| Formula | Symmetry | System | Functional | Result |
|---|---|---|---|---|
| RuGe2 | C2/m | at 10 GPa | r²SCAN | longest center-to-vertex distance in the Ru coordination polyhedron 3.019 Å; (V − V$_0$)/V$_0$ -5.441 % |
| Ga1 Mg1 Ru1 | Pmmm, #47 | +2.4% (100) biaxial strain | r²SCAN | longest center-to-vertex distance in the Ru coordination polyhedron 2.888 Å; lattice strain Δd/d$_0$ of the (100) planes -2.113 % |
| YRuCu | Imma | +2% biaxial strain in the (001) plane | r²SCAN | longest center-to-vertex distance in the Ru coordination polyhedron 2.646 Å; lattice strain Δd/d$_0$ of the (001) planes -2.442 % |
| RuGa2 | Fddd | - | HSE06 | longest center-to-vertex distance in the Ru coordination polyhedron 2.741 Å |
| TiRu2RhAl2 | Cmmm | +2.4% uniaxial strain along [010] | r²SCAN | longest center-to-vertex distance in the Ru coordination polyhedron 2.624 Å; mean lateral strain ε$_{lat}$ -0.625 % |